Simulation summary

| crystal | case | functional | remark | result |
|---|---|---|---|---|
| interstitial B at the coincidence interface of Si-terminated CoSi2(111) with N-terminated WC-type TaN(0001) | one solute atom per 0.86 nm², matched at 7:12 surface cells, rotated by 10.9°, TaN strained by -2.2% and -2.2% | RPBE | the same calculation in r2SCAN missed its lab check; an idealized interface, with no sites tried inside the TaN; a lower structure may exist; the clean interface may be only metastable; the conductor would break within itself first; the fracture surfaces are metastable | Rice-Wang change in the work of separation per solute atom (negative if embrittling) (solute on the CoSi2 fracture surface) 1.31 eV |
| Al-site Cu at the [1-10] symmetric tilt Σ3 (111) grain boundary in CsCl-type RhAl | one solute atom per 0.61 nm² | PBEsol | not checked against measurements; the fracture surfaces are metastable | Rice-Wang change in the work of separation per solute atom (negative if embrittling) (solute left where the cleavage finds it) 0.70 eV |
| interstitial O at the Σ3 (111)[1-10] symmetric tilt grain boundary in NiAl with the CsCl structure | one solute atom per 0.57 nm² | RPBE | not checked against measurements | Rice-Wang change in the work of separation per solute atom (negative if embrittling) (solute at its most stable site on either fracture surface) -1.18 eV |
| Ru on the Si site at the Σ11 (113)[1-10] symmetric tilt grain boundary in fluorite CoSi₂ | one solute atom per 0.94 nm² | PBEsol | not checked against measurements; the fracture surfaces are metastable | Rice-Wang change in the work of separation per solute atom (negative if embrittling) (solute at its most stable site on either fracture surface) -0.40 eV |
| In at the Σ9 (114)[1-10] symmetric tilt grain boundary in bcc Mo | one solute atom per 0.84 nm² | PBEsol | only its sign in r2SCAN was checked against measurements | Rice-Wang change in the work of separation per solute atom (negative if embrittling) (solute at its most stable site on either fracture surface) -1.36 eV |
| Sb solute atom in the Σ9 (221)/[1-10] symmetric tilt GB of face-centred cubic Cu | one solute atom per 0.77 nm² | r2SCAN | only its sign was checked against measurements | Rice-Wang change in the work of separation per solute atom (negative if embrittling) (solute left where the cleavage finds it) -1.32 eV; change in the work of separation per area (solute left where the cleavage finds it) -0.28 J/m² |
| N at the Ir/TiN coincidence interface (Ir(111) ∥ TiN(111), N-terminated) | one solute atom per 1.02 nm², matched at 16:13 surface cells, rotated by 13.9°, TiN strained by 0.8% and 0.8% | r2SCAN | this method missed its lab check; an idealized interface, with no sites tried inside the TiN | Rice-Wang change in the work of separation per solute atom (negative if embrittling) (solute on the Ir fracture surface) -2.24 eV; change in the work of separation per area (solute on the Ir fracture surface) -0.35 J/m² |
| Si substituting for Al at the Σ5 (310)[001] symmetric tilt grain boundary in L12 Al3Sc | one solute atom per 1.06 nm² | PBEsol | not checked against measurements | Rice-Wang change in the work of separation per solute atom (negative if embrittling) (solute at its most stable site on either fracture surface) -0.17 eV |
| interstitial B at the coincidence interface of B20 CoSi(001) with Ti-terminated TiN(111) | one solute atom per 1.15 nm², matched at 6:15 surface cells, rotated by 0°, TiN strained by 1.5% and -2.4% | RPBE | the same calculation in r2SCAN missed its lab check; an idealized interface, with no sites tried inside the TiN; the interface was relaxed in a higher electronic state; the conductor would break within itself first | Rice-Wang change in the work of separation per solute atom (negative if embrittling) (solute on the TiN fracture surface) 0.68 eV |
| sulfur substituting for aluminum at the Σ5 (310)[001] symmetric tilt grain boundary in θ-CuAl₂ | one solute atom per 0.91 nm² | RPBE | not checked against measurements | Rice-Wang change in the work of separation per solute atom (negative if embrittling) (solute left where the cleavage finds it) -0.67 eV |
| B at the coincidence interface of Ir(111) with Si-terminated 3C-SiC(111) | one solute atom per 0.77 nm², matched at 4:3 surface cells, rotated by 30°, SiC strained by 1.9% and 1.9% | r2SCAN | this method missed its lab check; an idealized interface, with no sites tried inside the SiC; the conductor would break within itself first; includes a transfer of charge that parted faces wouldn't have | Rice-Wang change in the work of separation per solute atom (negative if embrittling) (solute on the SiC fracture surface) -0.16 eV; change in the work of separation per area (solute on the SiC fracture surface) -0.03 J/m² |
| S_Ni substitutional defect at the (011) twin boundary in MnP-type NiSi | one solute atom per 0.66 nm² | RPBE | not checked against measurements | Rice-Wang change in the work of separation per solute atom (negative if embrittling) (solute at its most stable site on either fracture surface) -3.34 eV |